FeCo5, (010) film, about 10 Å thick, with Pt for the outermost Co
functional: PBEsol
mean NN distance: 2.447 Å
thickness excluding van der Waals radii: 9.583 Å
dNN between a substituted site and the rest of the film: 2.548 Å

SrUSe2O8 [No. 2], neutral oxygen-site vacancy (VO) (site 3 of 8), 24 atoms/cell
functional: PBEsol
average nearest-neighbor outward relaxation at the defect site: -0.172 Å
largest displacement of a host atom: 0.373 Å

TiIrAu [C2/m], (100) surface, 17.4 Å film
functional: HSE06
vacuum work function: 4.69 eV

Fe2CoGe [F-43m], (110) surface, 8.0 Å film
functional: r²SCAN
vacuum work function: 4.62 eV

RuIrS4 [No. 14]
functional: PBEsol
enthalpy of formation: -0.58 eV per atom

ordered Mg0.4Hg0.2Zn0.4Te [No. 44], neutral interstitial mercury (Hg_i), 30 atoms/cell
functional: HSE06
computed largest spacing between adjacent energy levels near the Fermi level: 1.425 eV
computed ε(lowest unoccupied) − ε(highest occupied): 1.425 eV

double perovskite Ca2FeMoO6(010), d_slab = 5.5 Å
functional: PBEsol
magnetic moment: 0.40 μB/atom

KBaSb(11-20) [No. 194], d_slab = 8.9 Å
functional: PBEsol
VBM depth below vacuum: 2.77 eV